Computed values

crystal & system & theory & remark & As 3d5/2 core-level shift with respect to the substrate line [eV] \\
\hline
pristine GaAs (110) facet & surface As atom (bonded to 3 Ga, and to Zn of the adsorbate; 0.2 Å below the adsorbate-free surface's top heavy atom) beside reacted ZnEt2 (split into C2H5Zn (on As) and C2H5 (on Ga)), surface coverage 0.74 nm⁻² & HSE06 ΔSCF on r2SCAN+rVV10 geometries & its lab check passed, but had no case like this; other products may be lower & 0.08 \\